First-principles data

Formula; Functional; Remark; Result
amorphous B0.7Ca0.3O1.35 on GaN; r²SCAN; a learned potential made the glass; "insulator density 2.065 g/cc; optical dielectric constant of the insulator 2.259"
ZnO(10−10) (wurtzite type)–Sn(100) interface; r2SCAN+rVV10 with HSE06 band edges; -; n-type Schottky barrier height -0.21 eV
RhSi deposited on O-terminated diamond(110); r2SCAN with HSE06 band edges; this method failed its lab check; "n-type Schottky barrier height 2.90 eV; p-type Schottky barrier height 2.40 eV"
Hf2Si on GaN(000-1); r²SCAN; -; energy per unit interface area -2.17 J/m2
film of Pm-3m RuAl(100) on R3c ZnSnO3(11-20); r2SCAN+rVV10 with HSE06 band edges; this method failed a lab check: a barrier's change between two metals on one substrate; "n-type Schottky barrier height 0.22 eV; p-type Schottky barrier height 2.93 eV"
W deposited on BP(001); r²SCAN; -; energy per unit interface area 1.46 J/m2
Fd-3m LaPt2(111)/R-3 ZnSnF6(01-12); r2SCAN+rVV10; -; "shortest interatomic distance across the interface 2.31 Å; interface dipole (ID) -2.20 eV"
ScRh deposited on GaAs(001); r2SCAN with HSE06 band edges; this method failed its lab check; "n-type Schottky barrier height 0.59 eV; p-type Schottky barrier height 0.63 eV"
film of Immm Nb3B4(001) on P-3m1 La2O3(0001); r2SCAN+rVV10 with HSE06 band edges; this method failed a lab check: a barrier's change between two metals on one substrate; "n-type Schottky barrier height 1.34 eV; p-type Schottky barrier height 3.93 eV"
film of Pm-3n Nb3Sn(111) on R-3m NaTmS2(0001); r2SCAN+rVV10 with HSE06 band edges; "this method failed a lab check: a barrier's change between two metals on one substrate; 4f levels left out"; "n-type Schottky barrier height 0.38 eV; p-type Schottky barrier height 2.79 eV"
R32 Ni3Se2(01-12)/I4/mmm SrO2(001); r2SCAN+rVV10; -; "shortest interatomic distance across the interface 3.07 Å; interface dipole (ID) 0.16 eV"
Cu(111) on BeO(10−10) (wurtzite structure); r2SCAN+rVV10; -; interlayer distance at the interface 2.31 Å
I-42d AgAlS2(110)/I-42d ZnGeP2(110) junction; r2SCAN+rVV10; not checked against measurements; "E_v(AgAlS2) - E_v(ZnGeP2) -0.98 eV; E_c(AgAlS2) - E_c(ZnGeP2) 0.14 eV"
Im-3m Li(110)/Imma Zn2SnO4(010) [spinel (110)]; r2SCAN+rVV10; this method failed a lab check: work of separation; separation work 3.80 J/m2
P4/mmm TiAlN2(001) [rock salt (100)]/Ia-3 Ho2O3(110); r2SCAN+rVV10; this method failed a lab check: work of separation; separation work 1.67 J/m2
Gd on 3C-SiC(110); r²SCAN; -; energy per unit interface area 0.44 J/m2